| Crystal | Symmetry | System | Method | Remark | ε(0) | measured |
|---|---|---|---|---|---|---|
| Al3P2As | Imm2 | - | DFT-PBEsol | - | 10.9 | - |
| PbSi5N8 | R-3m | - | DFT-r2SCAN | - | 15.7 | - |
| cubic perovskite CsHgF3 | - | - | DFT-PBEsol | - | 15.0 | - |
| Mg2ZnO3 | P-3m1 | - | DFT-PBE | - | 15.4 | - |
| ordered Ge0.5Si0.5O2 | Cmmm | -1% isotropic strain within the (001) plane | DFT-PBEsol | - | 11.7 | - |
| ordered AlP0.4As0.6 | I-4m2 | -2% [100] uniaxial strain | DFT-PBEsol | - | 11.1 | - |
| wurtzite AlSb | - | - | DFT-PBEsol | doubtful | 13.0 | AlSb (cubic, F-43m): static permittivity 11.21 |
| tetragonal ZrO2 | - | +3% [110] uniaxial strain | DFT-PBEsol | - | 82.7 | unstrained ZrO2 (tetragonal, P42/nmc): static permittivity 26 (ceramic, 298 K, at 100 kHz) |